Calculated properties

| Crystal | Symmetry | Case | Functional | Remark | Result |
|---|---|---|---|---|---|
| Pt7CuBa4 | #35 | near configuration | HSE06 | doubtful: it includes the strain energy of another functional's geometry | E_int of the pair (< 0 for attraction) 0.133 eV |
| Bi4Y3La5As2Te2 | #8 | - | MACE-MPA-0 (machine-learned potential) | - | volume 32 Å^3/atom |
| Rh2MnSc (110) | #225 | 4.4 Å slab | PBEsol+SOC | - | work function φ 4.0 eV |
| Sc2Ge2Te5 | #8 | - | PBEsol | - | transverse acoustic velocity vT in polycrystalline form 2.220 km/s; elastic Debye temperature θD 241.6 K |
| InPtSr | - | (001) thin film, approximately 14 Å thick, indexed in the ordered unit cell, with Cu on the outermost Pt sites | PBEsol | - | D(E) averaged from about 0.2 eV below to about 0.2 eV above EF 0.556 states/eV per atom |
| tetragonal barium peroxide | #139 | Sc substitutional on Ba, 5% Sc doping | r²SCAN0 | - | calculated maximum bandgap in the neighbourhood of the Fermi energy 4.284 eV; calculated gap between the highest occupied and lowest unoccupied levels 4.284 eV; total spin moment per cell 1 Bohr magnetons; highest spin moment of any atom 0.749 Bohr magnetons |
| MoWNbTa (110) | #99 | 4.5 Å slab | vdW-DF-C09 | - | D(E) averaged from about 0.2 eV below to about 0.2 eV above EF 1.452 states/eV per atom |
| In2AgPSe2 (100) | #119 | 4.2 Å slab | GW (G0W0@r²SCAN) | - | calculated electronic band gap 2.0 eV |
| Ni3Cr3C2N2 | #8 | - | BEEF-vdW | - | magnetic moment 0.2 μ_B/atom |
| Cu3Ca2Ge | #194 | - | r²SCAN | - | calculated electronic band gap 0.0 eV |
| HgS (mercury sulfide) | #59 | (001) face, 12.4 Å slab | PBEsol | - | work function φ 5.1 eV |
| AgPd3Ti2 | #123 | neutral He interstitial, pure-element reservoirs, 24-atom supercell | BEEF-vdW | doubtful: it includes the strain energy of another functional's geometry | energy of formation 3.9 eV |
| Al2CaB2O7 | #155 | Ge substitutional on Al, site fraction 1/8 | PBEsol | - | total spin moment per cell 1 Bohr magnetons; highest spin moment of any atom 0.165 Bohr magnetons |
| Ti5Sb (010) | #65 | 6.5 Å slab | SCAN+rVV10 | doubtful: it includes the strain energy of another functional's geometry | surface formation energy 2.4 J/m^2 |
| Zn4CdMgS6 | #160 | In substitutional on Cd, site fraction 1/4 | r²SCAN | - | lattice parameter a 3.886 Å; c lattice constant 58.12 Å; average bond length at the dopant site (4 nearest neighbors) 2.593 Å; ΔV_atom/V_atom 0.606 % |
| PtNiCuAl3 | P3m1 | - | r²SCAN-L | - | D(E) averaged from about 0.4 eV below to about 0.4 eV above EF 0.272 states/eV per atom |